Simulation summary

1. YV4Si2 (space group P42/mnm): PBE lattice parameter a 8.159 angstrom, c-axis length 3.352 angstrom
2. MoSi2-type AlAu₂: r²SCAN DOS near E_F (about ±0.2 eV) 0.244 states/eV per atom, Fermi velocity averaged over the Fermi surface 12.20 10⁵ m/s
3. BiNaO₃ (space group R3̄c): PBEsol formation energy from the elements -1.15 eV atom⁻¹
4. Cd₂HgS₃ (space group I4̄m2), -1% isotropic strain within the (001) plane: PBEsol atomic volume 24.9 Å³/atom
5. Cl₄CrCs₂ (space group I4/mmm), +2% isotropic strain within the (001) plane: PBEsol out-of-plane strain normal to (001) -1.081 %
6. SbTe (space group P63/mmc): PBE+D2 (remark: doubtful) DOS near E_F (about ±0.2 eV) 0.727 states/eV per atom
7. AlGa₂P₃ (space group Cmc2₁), +2.4% isotropic strain within the (100) plane: PBEsol electron band mass 0.34 m0
8. ordered W₀.₅Mo₀.₅O₃ (space group Pm), +2% isotropic strain within the (001) plane: LDA calculated smallest valence-to-conduction band gap at the same k-point 2.485 eV
9. Ga₃NP₂ (space group P3m1): revPBE atomic volume 18.5 Å³/atom
10. N₂TaV (space group P3̄m1): MACE-MPA-0 (machine-learned potential) lowest zone-centre optic mode frequency (negative when imaginary) 109.8 cm⁻¹
11. In8TeSSe6 (space group R3m), -1% biaxial strain in the (0001) plane: HSE06@PBE calculated smallest valence-to-conduction band gap at the same k-point 1.109 eV
12. Nb4Al3C6 (space group P63/mmc), on the lattice of Zr4Al3C6: r²SCAN DOS near E_F (about ±0.4 eV) 0.236 states/eV per atom
13. HfO₆Sr₂Zr (space group Amm2): GW (G0W0 from PBE) calculated VBM–CBM gap 5.11 eV
14. Si5C4Ge (space group R3m): PET-OMAD-S (machine-learned potential) atomic volume 12.4 Å³/atom
15. ordered Sn₀.₁₂₅Ge₀.₆₂₅Si₀.₂₅ (space group R3m), under 1.5 GPa: GFN1-xTB (tight binding) DOS near E_F (about ±0.2 eV) 0.059 states/eV per atom
16. MoTa (space group Pm3̄m), (111) in-plane biaxial strain of +1.5%, no out-of-plane cell relaxation: SevenNet-l3i5 (machine-learned potential) E_strained − E_unstrained 11.27 meV atom⁻¹, direction-averaged in-plane stress σ_ip (positive for tension) 6.839 GPa
17. CdPbSeTe (space group R3m), uniaxial strain ε = -0.8% along [0001]: LDA (remark: without LO-TO splitting) ω_max(Γ) 134 cm⁻¹
18. AlLa₂O₆Sc (space group P4/mmm), under 7.5 GPa: HSE03 calculated smallest valence-to-conduction band gap at the same k-point 4.193 eV
19. Co₂FeNi₄Pt (space group P4̄m2): EAM (force field) incompressibility 181 GPa
20. SrAg4CTe (space group R3m): PET-MAD-S 1.6 (machine-learned potential) atomic volume 20.9 Å³/atom
21. N₄Ta₃W₃ (space group P4mm): vdW-DF DOS near E_F (about ±0.2 eV) 0.275 states/eV per atom
22. bct Sn (space group I4/mmm): LDA θ_D^el 117.7 K [experiment: Sn (phase not stated): Debye temperature 195 K (calorimetric, low-temperature limit)]
23. PbBrI (space group P3m1), +0.8% biaxial strain in the (0001) plane: rev-vdW-DF2 out-of-plane strain normal to (0001) -0.925 %
24. AlGaIn₂P₄ (space group I4̄), -1% isotropic strain within the (100) plane: PET-MAD-S 1.6 (machine-learned potential) atomic volume 22.7 Å³/atom